Simulation summary

Cs3F12In2Li2Rb [R3m] by r²SCAN -> formation energy -3.0 eV/atom
SnTi12TlZn2 [P-6m2] by GGA-PBEsol -> volume 17 Å³/atom
IrO2 (iridium oxide), 2D form, biaxially strained in plane by +1% by r²SCAN (remark: without LO-TO splitting) -> highest zone-center phonon frequency 549 cm-1
HfO2 [P42/nmc], -1% uniaxial strain along [001] by GGA-PBE (remark: without LO-TO splitting) -> highest zone-center phonon frequency 657 cm-1; vs expt.: unstrained HfO2 (monoclinic, P21/c): highest zone-centre phonon = 774 cm⁻¹ (highest Raman-active mode, Raman spectroscopy)